When the He–Sn pair (neutral atoms, isolated) (lowest state found, a positive value means Sn is the positive end of the dipole) is calculated with scalar-relativistic r²SCAN, the dipole moment (2.4 Å apart) is -0.37 D and the dipole moment (2.6 Å apart) is -0.25 D. When gaseous GaH2Br is calculated with PBE0-D3(BJ), the dipole moment is 1.89 D, the HOMO energy is -8.02 eV, the calculated HOMO-LUMO gap is 6.13 eV, the zero-point energy is 37.1 kJ/mol, the standard entropy at 298 K is 276 J/(mol K) and the harmonic wavenumber of the strongest infrared band is 731 cm-1. We ran ωB97M-V without VV10//ωB97X-D3(BJ) on gaseous SnMe2Cl2 (name: dichlorodimethyltin) and found that its dipole moment is 3.73 D. We ran scalar-relativistic r²SCAN on the Ge–Mo pair (neutral atoms, isolated) (lowest state found, a positive value means Mo is the positive end of the dipole) and found that its dipole moment (0.7 Å apart) is 4.09 D, its dipole moment (0.8 Å apart) is 4.27 D, its dipole moment (0.9 Å apart) is 4.07 D, its dipole moment (1 Å apart) is 3.65 D, its dipole moment (1.1 Å apart) is 3.19 D and its dipole moment (1.2 Å apart) is 1.28 D. We ran rev-vdW-DF2 on gaseous Pr2B12C12H72N6, the dimer of Pr(C2H12B2N)3 (C2H12B2N has SMILES [BH3-][N+]([BH3-])(C)C) (from the crystal with space group P21/c, 4 formula units per primitive cell) and found that its dipole moment is 0.68 D. We ran ωB97M-V without VV10//ωB97X-D3(BJ) on gaseous ZnCl2(OH2) (name: aquadichlorozinc) and found that its dipole moment is 4.71 D. When gaseous PH2(OiPr) is calculated with PBE0-D3(BJ), the dipole moment is 2.03 D, the HOMO energy is -7.35 eV, the calculated HOMO-LUMO gap is 7.05 eV, the zero-point energy is 305.4 kJ/mol, the standard entropy at 298 K is 346 J/(mol K) and the harmonic wavenumber of the strongest infrared band is 973 cm-1. We ran ωB97M-V without VV10//ωB97X-D3(BJ) on gaseous ZrBr2 (name: zirconium dibromide) and found that its dipole moment is 1.68 D. When gaseous IrH(CH3O)Cp(CO) is calculated with ωB97X-D3(BJ), the dipole moment is 3.76 D. We ran scalar-relativistic r²SCAN on the P–Pd pair (neutral atoms, isolated) (lowest state found, a positive value means Pd is the positive end of the dipole) and found that its dipole moment (2 Å apart) is 2.34 D. We ran PBE0-D3(BJ) on gaseous Mo(C6H6)2 and found that its dipole moment is 0.00 D, its HOMO energy is -4.10 eV, its calculated HOMO-LUMO gap is 3.51 eV, its zero-point energy is 535.8 kJ/mol, its standard entropy at 298 K is 389 J/(mol K) and its harmonic wavenumber of the strongest infrared band is 3204 cm-1. We ran scalar-relativistic r²SCAN on the Te–La pair (neutral atoms, isolated) (lowest state found, a positive value means La is the positive end of the dipole) and found that its dipole moment (2.4 Å apart) is 5.12 D. We ran scalar-relativistic r²SCAN on the Ge–Bi pair (neutral atoms, isolated) (lowest state found, a positive value means Bi is the positive end of the dipole) and found that its dipole moment (0.35 Å apart) is -2.52 D, its dipole moment (0.4 Å apart) is -2.62 D, its dipole moment (0.45 Å apart) is -0.52 D, its dipole moment (0.5 Å apart) is 2.95 D, its dipole moment (0.6 Å apart) is 1.37 D and its dipole moment (0.7 Å apart) is 0.68 D. When gaseous Zn(OtBu)2 is calculated with PBE0-D3(BJ), the dipole moment is 1.52 D, the HOMO energy is -7.35 eV, the calculated HOMO-LUMO gap is 6.67 eV, the zero-point energy is 657.6 kJ/mol, the standard entropy at 298 K is 511 J/(mol K) and the harmonic wavenumber of the strongest infrared band is 1008 cm-1. We ran ωB97X-D3(BJ) on gaseous Ta(SiCl2F)F4 and found that its dipole moment is 1.40 D. When the Sc–Fe pair (neutral atoms, isolated) (lowest state found, a positive value means Fe is the positive end of the dipole) is calculated with scalar-relativistic r²SCAN, the dipole moment (1.1 Å apart) is -3.34 D, the dipole moment (1.2 Å apart) is -3.60 D, the dipole moment (1.3 Å apart) is -3.55 D, the dipole moment (1.4 Å apart) is -3.34 D, the dipole moment (1.5 Å apart) is -3.15 D and the dipole moment (1.6 Å apart) is -1.90 D. When the Br–Rb pair (neutral atoms, isolated) (lowest state found, a positive value means Rb is the positive end of the dipole) is calculated with scalar-relativistic r²SCAN, the dipole moment (1.3 Å apart) is -0.22 D, the dipole moment (1.4 Å apart) is -0.20 D, the dipole moment (1.5 Å apart) is -0.18 D, the dipole moment (1.6 Å apart) is 0.51 D, the dipole moment (1.8 Å apart) is 2.99 D and the dipole moment (2 Å apart) is 5.00 D. When gaseous GaH (name: gallium monohydride) is calculated with ωB97M-V without VV10//ωB97X-D3(BJ), the dipole moment is 0.55 D. When gaseous GaMe3(AsH3) (name: (arsine)trimethylgallium) is calculated with ωB97M-V without VV10//ωB97X-D3(BJ), the dipole moment is 2.57 D. When gaseous [Sc(NEtMe)3]2 is calculated with PBE0-D3(BJ), the dipole moment is 0.64 D, the HOMO energy is -5.57 eV, the calculated HOMO-LUMO gap is 5.02 eV, the zero-point energy is 1732.0 kJ/mol, the standard entropy at 298 K is 969 J/(mol K) and the harmonic wavenumber of the strongest infrared band is 2942 cm-1. When gaseous SbCl2(NiPr2) is calculated with PBE0-D3(BJ), the dipole moment is 3.89 D, the HOMO energy is -6.70 eV, the calculated HOMO-LUMO gap is 5.38 eV, the zero-point energy is 517.4 kJ/mol, the standard entropy at 298 K is 502 J/(mol K) and the harmonic wavenumber of the strongest infrared band is 1224 cm-1. We ran scalar-relativistic r²SCAN on the V–Y pair (neutral atoms, isolated) (lowest state found, a positive value means Y is the positive end of the dipole) and found that its dipole moment (1.2 Å apart) is 0.04 D, its dipole moment (1.3 Å apart) is 0.02 D, its dipole moment (1.4 Å apart) is 0.14 D, its dipole moment (1.5 Å apart) is 0.41 D, its dipole moment (1.6 Å apart) is 0.80 D and its dipole moment (1.8 Å apart) is 2.20 D. When an isolated pair of neutral Ga and Cd atoms (lowest electronic state found, positive if the Cd end is positive) is calculated with scalar-relativistic r²SCAN, the dipole moment (1.3 Å apart) is 0.08 D, the dipole moment (1.4 Å apart) is 0.24 D, the dipole moment (1.5 Å apart) is -0.11 D, the dipole moment (1.6 Å apart) is 0.05 D, the dipole moment (1.8 Å apart) is 0.31 D and the dipole moment (2 Å apart) is 0.49 D. When gaseous SiMeI (name: iodo(methyl)silicon) is calculated with ωB97M-V without VV10//ωB97X-D3(BJ), the dipole moment is 1.90 D. When gaseous Ca(OAc)2 is calculated with PBE0-D3(BJ), the dipole moment is 0.09 D, the HOMO energy is -8.15 eV, the calculated HOMO-LUMO gap is 7.44 eV, the zero-point energy is 267.6 kJ/mol, the standard entropy at 298 K is 445 J/(mol K) and the harmonic wavenumber of the strongest infrared band is 1583 cm-1. We ran scalar-relativistic r²SCAN on the Fe–Cd pair (neutral atoms, isolated) (lowest state found, a positive value means Cd is the positive end of the dipole) and found that its dipole moment (1.3 Å apart) is -1.03 D, its dipole moment (1.4 Å apart) is -2.07 D, its dipole moment (1.5 Å apart) is 0.18 D, its dipole moment (1.6 Å apart) is 0.15 D, its dipole moment (1.8 Å apart) is -0.38 D and its dipole moment (2 Å apart) is -0.34 D. We ran scalar-relativistic r²SCAN on an isolated pair of neutral Be and Te atoms (lowest electronic state found, positive if the Te end is positive) and found that its dipole moment (0.4 Å apart) is -1.73 D, its dipole moment (0.45 Å apart) is -1.92 D, its dipole moment (0.5 Å apart) is -0.97 D, its dipole moment (0.6 Å apart) is 0.16 D, its dipole moment (0.7 Å apart) is 0.69 D and its dipole moment (0.8 Å apart) is 0.97 D. We ran ωB97M-V without VV10//ωB97X-D3(BJ) on gaseous MoClBr (name: bromochloromolybdenum) and found that its dipole moment is 2.74 D. When gaseous W(dmamp)2(NtBu)2 (from the crystal with space group P-1, 2 formula units per primitive cell) is calculated with rev-vdW-DF2, the dipole moment is 2.23 D, the lowest harmonic wavenumber is 17 cm-1, the mean W-N bond length is 2.001 Å and the mean W-O bond length is 1.957 Å. We ran PBE0-D3(BJ) on gaseous [Ti(nPr)4]2 and found that its dipole moment is 0.33 D, its HOMO energy is -6.80 eV, its calculated HOMO-LUMO gap is 5.63 eV, its zero-point energy is 1933.3 kJ/mol, its standard entropy at 298 K is 1063 J/(mol K) and its harmonic wavenumber of the strongest infrared band is 3036 cm-1. We ran ωB97M-V without VV10//ωB97X-D3(BJ) on gaseous AsCl2(NHtBu) (name: (tert-butylamino)dichloroarsine) and found that its dipole moment is 3.42 D. We ran scalar-relativistic r²SCAN on the Al–Cd pair (neutral atoms, isolated) (lowest state found, a positive value means Cd is the positive end of the dipole) and found that its dipole moment (0.5 Å apart) is 1.08 D, its dipole moment (0.6 Å apart) is 2.14 D, its dipole moment (0.7 Å apart) is 2.39 D, its dipole moment (0.8 Å apart) is 0.47 D, its dipole moment (0.9 Å apart) is 0.75 D and its dipole moment (1 Å apart) is 0.05 D.